Computed values

Ta occupying Cu sites at the (211) twin boundary of θ-CuAl2, replacing Cu at the most compressed boundary site, coverage of one solute atom per 0.74 nm²
functional: r²SCAN
remark: not checked against measurements; the solute has traded sites with a host atom; the solute relaxes over 1 Å off that site
bulk-to-segregation-site energy difference for the solute, substitutional in bulk CuAl2 as reference (negative = exothermic segregation): -1.63 eV

Mn_Cu at the Al-terminated θ-CuAl2(001)/N-terminated WC-type TaN(0001) coincidence interface, 1.08 nm² of interface per solute atom, surface cell ratio 3:15, relative rotation 15°, residual TaN strain 0.1% / -3.7%
functional: RPBE
remark: not checked against measurements; an idealized interface, with no sites tried inside the TaN
E_seg at the most stable segregation site, relative to a substitutional site in bulk CuAl2 (negative if bound): -0.26 eV